Computed values

## beta-CaB<sub>4</sub>O<sub>7</sub>
DD-r2SCANH results
offset of the lowest direct gap above the band gap computed with DD-r²SCANH: 0.34 eV

## Ca<sub>5</sub>Mn<sub>2</sub>O<sub>8</sub> (112) surface (space group Immm)
r2SCAN+U results
surface formation energy: 1.2 J/m2

## Cs2K3Li3BaMgNi2As4S4 (space group P-1)
r2SCANh results
atomic volume: 25 A^3/atom

## InAl<sub>2</sub>As<sub>3</sub> (space group Cc)
G0W0 with spin-orbit coupling results
calculated band gap: 2.1 eV

## Ba<sub>2</sub>Zn<sub>2</sub>As<sub>2</sub>O (space group P-4m2)
r2SCAN+rVV10 results
modulus of elasticity in shear: 30 GPa
Young's modulus: 76 GPa

## CaGa<sub>15</sub>Sb<sub>15</sub>Te (10-11) surface (space group R3m)
r2SCAN+rVV10 results
surface formation energy: 0.6 J/m2

## CaScHf<sub>3</sub>N<sub>5</sub> (11-2) surface (space group C2/m)
PBEsol results
workfunction: 2.1 eV

## ordered In<sub>0.5</sub>Ga<sub>0.5</sub>As (320) surface (space group Pna2<sub>1</sub>)
r2SCAN+rVV10 results
surface formation energy: 0.7 J/m2